Computed values

formula & space group & method & calculated band gap [eV] \\
\hline
SI2O6 (iodosyl sulfate) & C2/c, monoclinic & GW (G₀W₀@r²SCAN) & 3.8 \\
BaMoCl6 & R-3, rhombohedral & HSE06 & 1.3 \\
LaZn2GeN & Cmcm, orthorhombic & HSE06 & 0.0 \\
SrCuGaSi2 & I-4m2, tetragonal & r2SCAN & 0.0 \\
SrSe3 & P21, monoclinic & HSE06 & 1.6 \\
Am5As2O10Cl & C2/m, monoclinic & HSE06 & 2.6 \\
SrZnGe & P63/mmc, hexagonal & r2SCAN & 0.0 \\
Ti2CoRhBi2 & Pm & HSE06 & 0.9 \\
Fe2PdCl8 & C2/m, monoclinic & HSE06 & 2.9 \\
MgMn2GaO6 & P1 & HSE06 & 1.1 \\
C38H38O2 & P-1, triclinic & HSE06 & 1.9 \\
K2Pt(CN)6 (potassium hexacyanoplatinate(IV)) & P-31m, trigonal & HSE06 & 7.3 \\